{"compound": "amorphous InGaZnO4 (a-InGaZnO4)", "system": "In atom (bonded to 6 O; 2.80 Å from the defect) at interstitial H (charge -1; as a hydroxyl; nearest metals Zn at 2.4 Å, Ga at 2.7 Å, In at 2.8 Å, In at 2.9 Å and Zn at 3.3 Å)", "method": "r²SCAN", "remark": "such values missed their lab check, which had only other elements; a learned potential made the glass; metals trap two of the electrons, and in HSE06 such forms are almost never as stable as charge +1; includes a lasting rearrangement of the glass", "¹¹⁵In NMR quadrupolar coupling parameter C_Q [MHz]": 151, "asymmetry parameter of the nuclear quadrupole interaction": 0.82}